Computed values

Compound	Symmetry	Method	Mean voltage with Li down to 1.5 V [V]	Capacity for Li down to 1.5 V [mAh/g]	Change of volume with Li down to 1.5 V [%]
calcium bismuth fluoride (CaBiF7)	C2/c	DFT-r2SCAN	3.91	351	22